DFT results

Q: What does PBEsol ΔSCF on r2SCAN geometries give for a complex of a Ge dopant on an Al site and a Zn dopant on an Al site in wurtzite AlN (P6_3mc) (charge 0, atom: N with 1 Ge at 1.83 Å, 2 Al at 1.88 to 1.89 Å and 1 Zn at 2.06 Å, 1.8 Å from the defect) (remark: such values missed their lab check)?
A: The N 1s binding energy shift with respect to the pristine bulk is 0.29 eV.

Task: estimate the PBEsol ΔSCF on r2SCAN+rVV10 geometries result for an N atom (in C3H10NSi; bonded to H and Si, and to 2 Hf of the surface) of reacted SiMe3(NHSiMe3) (split into C3H10NSi (on Hf) and C3H9Si (on O)) on pristine monoclinic HfO2(001) (at a coverage of 0.95/nm²) (remark: not checked against measurements; the surface is metastable, as it has a lower form; other products may be lower).
Answer: N 1s CLS vs. N bonded to H and 2 Si in gas-phase SiMe3(NHSiMe3) -0.34 eV

Task: estimate the r2SCAN ΔSCF on r2SCAN+rVV10 geometries result for an N atom (in C2H7Cl2HfN2; bonded to N, 2 C and Hf) of the adsorbed product of the step O-HfCl3* + Me2NNH2 → O-HfCl2(NHNMe2)* + HCl (earlier: HfCl4 binds at O-H and loses Cl as HCl) on α-cristobalite SiO2(101) surface with 4.9 single silanol groups per nm² (at a coverage of 0.61/nm²) (remark: not checked against measurements; the product may have lower forms).
Answer: core-level N 1s binding-energy shift (relative to N bonded to N and 2 C in gaseous Me2NNH2) 0.44 eV, initial-state part of the N 1s shift (relative to N bonded to N and 2 C in gaseous Me2NNH2) 1.72 eV and final-state (screening) part of the N 1s shift (relative to N bonded to N and 2 C in gaseous Me2NNH2) -1.28 eV

Task: estimate the r2SCAN ΔSCF on r2SCAN+rVV10 geometries result for an N atom (bonded to H and 2 C) of intact adsorbed pyrrole on bare (100)-oriented germanium surface with asymmetric dimers in a primitive (2×2) pattern (at a coverage of 0.78/nm²) (remark: not checked against measurements; less sure, as electrons probably drifted into a level that the hole pulls down).
Answer: core-level N 1s binding-energy shift (relative to N bonded to H and 2 C in gaseous pyrrole) -0.70 eV and final-state (screening) part of the N 1s shift (relative to N bonded to H and 2 C in gaseous pyrrole) -2.34 eV